[ωB97M-V/SMD//B3LYP-D4 with no outer waters] aqueous [Co(C3H4N2)2(OH)(H2O)3]⁺ ion, octahedral, quartet, ligand bound by 2 ring N, protonated at ring N ×2; ligand, in any protonation state: pyrazole: lowest Wiberg bond order from Co to the ligand's ring N = 0.19, highest Wiberg bond order from Co to the ligand's ring N = 0.20, Wiberg bond order from Co to hydroxide = 0.31, Wiberg bond order from Co to water = 0.12